Calculated properties

tetragonal CdSn3Te4 (P4/mmm, #123), Sb on the Sn site (Sb_{Sn}) (site 1 of 2), 1-in-12 replacement by HISS (remark: doubtful) -> density of states within about 0.4 eV of the Fermi level 0.170 states/eV per atom
rock-salt tantalum carbide (Fm-3m, #225), Si on the C site (Si_{C}), 1-in-27 replacement by HSE06 -> density of states within about 0.4 eV of the Fermi level 0.249 states/eV per atom
tetragonal SrPdNiSb2 (P4/nmm, #129), neutral Ni on the Pd site (Ni_{Pd}), 30-atom host supercell, chemical potentials taken from the elemental phases by MS2 (remark: doubtful: it includes the strain energy of another functional's geometry) -> formation energy 0.69 eV
L12 VPd3 by r²SCAN+rVV10 -> density of states within about 0.4 eV of the Fermi level 0.892 states/eV per atom, spin polarisation near the Fermi level 55.78 %, largest spin moment on one atom 1.797 μB
tetragonal Ta2Cu3 (I4/mmm, #139), Ni on the Cu site (Ni_{Cu}) (next to 8 Cu and 4 Ta), 1-in-15 replacement by PBEsol -> density of states within about 0.4 eV of the Fermi level 0.770 states/eV per atom
trigonal Sn4PtS8Se2 (P3m1, #156) by rVV10 -> shear modulus (Hill average) 21.27 GPa, Young's modulus (Hill average) 53.93 GPa, elastic constant C11 120.6 GPa, elastic constant C12 36.39 GPa, elastic constant C13 20.24 GPa
CuAl2-type dichromium boride, C on the B site (C_{B}), 1-in-8 replacement by r2SCAN -> density of states within about 0.4 eV of the Fermi level 0.755 states/eV per atom
orthorhombic Ba3Sr2Pd (Immm, #71) by r2SCAN -> formation energy -0.22 eV per atom
monoclinic RaN2(010) surface (C2/c, #15), 6.7 Å thick film by r2SCAN -> mean distance to the nearest neighbour 1.731 Å, distance between the film's outermost nuclei 5.288 Å, shortest distance between two atoms 1.198 Å
monoclinic Ta7VCr2Rh2 (Cm, #8) by OFR2 -> density of states within about 0.4 eV of the Fermi level 0.698 states/eV per atom
UPt2Sn (P63/mmc) by rVV10 -> density of states within about 0.4 eV of the Fermi level 1.314 states/eV per atom, spin polarisation near the Fermi level 43.84 %, largest spin moment on one atom 1.812 μB
orthorhombic MoSi3C4 (Pmm2, #25) by HSE06 -> bulk modulus 228 GPa
MgZn2P2 (P-3m1), (11-20) surface, 9.8 Å film by HSE06 -> theoretical smallest direct gap 1.404 eV
tetragonal Pd4Cu(110) surface (I4/mmm, #139), 7.7 Å thick film by HSE06 -> work function 5.07 eV
tetragonal Ca4GeSe5 (I4, #79) by HSE06 -> theoretical widest gap near the Fermi level 2.898 eV, theoretical gap between filled and empty levels 2.898 eV
CdHgC4N4S4 (P1), neutral N vacancy, 28-atom cell by LAK -> net spin moment of the cell 1 μB, largest spin moment on one atom 0.301 μB